Simulation summary

Q: What does HSE06 at r2SCAN's lattice give for a C–In defect pair (C_i–In_Si) in c-Si (charge -1, Cs symmetry, local vibrational mode: the 2nd highest of 3)?
A: The harmonic wavenumber (64-site cell, one k-point) is 836 cm-1.

Task: estimate the rev-vdW-DF2 result for the band of the In-F stretch of F bonded to two In (4 modes per cell) on fluorinated bixbyite In2O3(111), with 10.1 F per nm² (A_cell = 1.8 nm²) (remark: such values missed their lab check in r2SCAN+rVV10; one of several forms of this termination; less sure, as it couples to atoms that were held).
Answer: harmonic wavenumber (intensity-weighted mean) 415 cm-1

Task: estimate the rev-vdW-DF2 result for the band of the N-H stretch of weakly hydrogen-bonded NH bonded to two Si (one mode per cell) at the reacting site before the step N-HfCl3* + NH3 → N-HfCl2(NH2)* + HCl (earlier: HfCl4 binds at N-H and loses Cl as HCl) on β-Si3N4(0001) with 6.0 NH2 and 6.0 NH per nm² (1.5 nm² cell) (remark: such values missed their lab check in r2SCAN+rVV10).
Answer: harmonic wavenumber 3240 cm-1

Q: What does RPBE at r2SCAN's lattice give for an O–C defect pair (O_i–C_Si) in α-quartz SiO2 (charge +1, C1 symmetry, local vibrational mode: the 2nd highest of 2) (remark: its lab check passed, but had no case like this)?
A: The harmonic wavenumber is 1438 cm-1.

Task: estimate the rev-vdW-DF2 result for the band of the antisymmetric C-H stretch of CH3 bonded to Si (6 modes per cell) at the reacting site after the step Si-H* + SiMe3(NMe2) → Si-SiMe3* + HNMe2 on H-terminated 4H-SiC(0001) (one H per surface Si atom) (A_cell = 1.0 nm²) (remark: the product may have lower forms).
Answer: harmonic wavenumber (intensity-weighted mean) 3011 cm-1

Task: estimate the rev-vdW-DF2 result for the band of the Ge-H stretch of GeH bonded to three Ge (mixed with the Si-H stretch of SiH bonded to Ge; one mode per cell) at the reacting site after the step SiH3* → SiH* + H2(g) (at two bonded surface atoms (Ge-SiH3 and Ge-H)) on H/Ge(110) (H-capped everywhere but the reacting site) (A_cell = 1.4 nm²) (remark: the product may have lower forms).
Answer: harmonic wavenumber 2002 cm-1

Q: What does r2SCAN+rVV10 give for the band of the bend of OH bonded to two Al (the highest in wavenumber of 5 such; one mode per cell) at the reacting site after the step O-H* + MoCl5 → O-MoCl4* + HCl on surface-hydroxylated α-Al2O3(0001) with bridge-bonded OH at an areal density of 15.3 nm⁻² (A_cell = 1.4 nm²) (remark: such values missed their lab check in r2SCAN+rVV10; the product may have lower forms)?
A: The harmonic wavenumber is 966 cm-1 and the harmonic wavenumber with D in place of H is 736 cm-1.

Task: estimate the r2SCAN+rVV10 result for a gain peak (mostly the N-H stretch of weakly hydrogen-bonded NH2 bonded to Al and N) in the infrared difference spectrum (after less before, reacting groups only, field normal to the surface, 20 cm-1 line width) of the step N2H4(g) → N2H3* + H* (at two bonded surface atoms (bare Al and bare N)) on clean AlN(10-10) (A_cell = 1.2 nm²) (remark: the product may have lower forms).
Answer: harmonic wavenumber 3217 cm-1